Simulation summary

Formula & Symmetry & Case & Functional & Remark & Result & expt. \\
\hline
R8 Ge & R-3 & - & PBEsol & - & length of lattice vector a 9.865 Å; unit-cell edge length c 5.859 Å; theoretical density 5.862 g/cm^3; average distance from each atom to its closest neighbor 2.484 Å; closest contact distance among atoms other than hydrogen 2.484 Å & Ge (diamond, Fd-3m): density = 5.327 g/cm³ (298 K) \\
tetragonal BiOBr & - & neutral bromine-site vacancy (V_{Br}), 24-atom cell & r²SCAN+D4 & doubtful: the moment doesn't fit the electron count, so bands are partly filled on this k-mesh & M_tot per cell 0.758 μB; largest atomic spin magnetic moment 0.068 μB & - \\
Th2Ga & I4/mcm & - & r2SCAN & - & electronic DOS in a window of about ±0.4 eV centered on the Fermi energy 0.982 states/eV per atom & - \\
Zr3HfO8 & Amm2 & neutral Zr vacancy (site 1 of 2), 24-atom cell & PBEsol & - & theoretical maximum gap around the Fermi energy 3.139 eV; theoretical occupied-unoccupied gap 0.142 eV & - \\
Ta4WTiC6 & C2/m & - & PBE & - & length of lattice vector a 5.436 Å; lattice constant b 9.415 Å; unit-cell edge length c 5.437 Å; theoretical density 13.01 g/cm^3; average distance from each atom to its closest neighbor 2.206 Å; conventional unit cell angle β 109.5 deg & - \\
Ga4Al3Sb7 & R3m & neutral gallium-on-antimony antisite (Ga_{Sb}) (site 7 of 7), 42-atom cell, from the pure elements & PBEsol & doubtful: it relaxed to a cell whose proportions differ from the given one's by over 8% & energy of formation 1.55 eV & - \\
BiSbTe3 & R3m & 2D form, 3 layers & r²SCAN+rVV10 & doubtful & valence band maximum below the vacuum level 5.08 eV & - \\
NbBi & I4_1md & (110) surface, 4.1 Å film & WC & - & theoretical bandgap energy 0.00 eV & - \\
MgCdTe2 & P3m1 & - & mBJ & - & theoretical maximum gap around the Fermi energy 2.194 eV; theoretical occupied-unoccupied gap 2.194 eV & - \\
In3Ga9Te2SeS9 & P31m & - & r²SCANh+D4 & doubtful: it includes the strain energy of another functional's geometry & energy of mixing ΔE_mix (reference states: InGa3SeS3 and InGa3TeS3, both in space group P3m1) -3.321 meV/atom & - \\
InN & - & thin (11-20)-oriented layer, about 7 Å thick & PBE0@PBE & - & electron affinity (EA) 4.66 eV & - \\
MgCd2ZnTe3Se & P1 & - & MACE-MPA-0 (machine-learned potential) & - & Voigt–Reuss–Hill shear modulus 14.80 GPa; Hill-averaged Young's modulus 39.36 GPa; highest Gamma-point phonon wavenumber of the calculated cell 252.0 cm-1; energy of mixing ΔE_mix (reference states: MgCd2ZnTe4 and MgCd2ZnSe4, both in space group I-4) 5.807 meV/atom; Poisson's ratio ν_H in the Hill approximation 0.330; polycrystalline longitudinal elastic wave velocity v_l 3.430 km s⁻¹ & - \\
WMoS4 & Cm & 2D form, 2 layers & MS2 & doubtful & electron affinity (EA) 4.25 eV & - \\
NaLiSiH6 & F-43m & (110) surface, 5.0 Å film & rSCAN & doubtful: it includes the strain energy of another functional's geometry & surface energy γ 0.41 J m⁻² & - \\
CuAlTe2 & P-3m1 & - & PBE+D3(BJ) & - & electronic DOS in a window of about ±0.4 eV centered on the Fermi energy 0.288 states/eV per atom & - \\
Bi2TeSe & P3m1 & chlorine dopant on a tellurium site (Cl_{Te}) (site 3 of 3), 1 in 9 & LDA & doubtful & M_tot per cell 0.001 μB; largest atomic spin magnetic moment 0.000 μB & - \\
Ba4BiAsSb2O12 & I4/mmm & - & MACE-MPA-0 (machine-learned potential) & - & mean atomic volume 15.5 Å3/atom & - \\
CoAu3 & Pm-3m & - & SevenNet-0 (machine-learned potential) & not the ground state & mean atomic volume 16.6 Å3/atom & - \\
zircon-type HfSiO4 & - & (110) surface, 4.7 Å film & HSE06@PBE & - & valence band maximum below the vacuum level 9.11 eV & - \\
GaAs & - & thin (110)-oriented layer, about 10 Å thick, with N for the outermost As & PBEsol & - & average distance from each atom to its closest neighbor 2.183 Å; thickness t measured between outermost atomic centres 6.763 Å; d_NN between a substituted site and the rest of the film 1.908 Å & - \\
CuCrS2 & R3m & (11-20) surface, 3.5 Å film & SCAN & - & net magnetic moment μ 0.75 μB per atom & - \\
HfTiO4 & P21/m & - & PBEsol & - & highest Gamma-point phonon wavenumber of the calculated cell 988.9 cm-1 & - \\
BP & P63/mmc & sheet, 3 layers & LDA & - & valence band maximum below the vacuum level 5.32 eV & - \\
FeB-type TiSi & - & (100) surface, 12.9 Å film & rVV10 & doubtful: it includes the strain energy of another functional's geometry & surface energy γ 2.54 J m⁻² & - \\